When trigonal HfTa3C2N2 [P3m1, no. 156] is calculated with DFT-PBEsol, the bulk modulus is 304 GPa.

We ran RPA@r2SCAN on orthorhombic beryllium cadmium oxide BeCd2O3 [Imm2, no. 44] and found that its energy of formation is -1.68 eV/atom.

We ran r2SCAN+rVV10 on ScInS2 [R3m] (-3.6% biaxial strain in the (0001) plane) and found that its energy relative to the unstrained cell is 22.65 meV/atom and its mean in-plane stress, positive in tension is -4.649 GPa.

When tetragonal ordered Na0.75Li0.25Cl0.75Br0.25 [P4/mmm, no. 123] is calculated with DFT (LDA), the hole mass (harmonic mean over directions) is 1.144 m_e.

We ran DFT (r2SCAN) on trigonal intermetallic Co3Ag2Cu3 [P3m1, no. 156] and found that its volume is 12.8 Å³/atom.

We ran DFT-PBEsol on tetragonal intermetallic MoAgNi2 [I-4m2, no. 119] (fixed MoRuNi2 cell) and found that its resistivity times mean free path, ρλ (mean over directions) is 9.799 10⁻¹⁶ Ω m², its resistivity times mean free path, ρλ (in the basal plane) is 7.929 10⁻¹⁶ Ω m² and its resistivity times mean free path, ρλ (along c) is 18.55 10⁻¹⁶ Ω m².

When tetragonal cobalt platinum palladium silicide Co2PtPdSi2 [P4mm, no. 99] (+1.5% strain applied along the [110] axis) is calculated with vdW-DF-cx, the volume is 12.6 Å³/atom.

When cubic intermetallic RhNi7 [Fm-3m, no. 225] is calculated with PBEsol+SOC, the calculated band gap is 0.00 eV.